## LiBeGaAs2 in P-4m2
r²SCAN results
density ρ: 4.53 g cm⁻³
decomposition energy ΔE_d (compound minus competing phases): 38 meV per atom
cohesive energy: 3.28 eV/atom

## KLi2TaSi4O12 in C2
r²SCAN results
theoretical E_g (direct): 5.48 eV

## monoclinic LiSi6N4 in Cc
HSE results
theoretical band gap: 1.37 eV

## trigonal GdHf16(PN4)(CN2)9N14 in P3
r²SCAN results
formation energy from the elements: -1.24 eV/atom